Within r2SCAN meta-GGA, Be2Ni3Si4 (I-4m2) is found to have a net magnetization of 0.00 μB/atom.
ClFHRb (Pmn21) was studied in r2SCAN meta-GGA, where its net magnetization equals 0.00 μB/atom.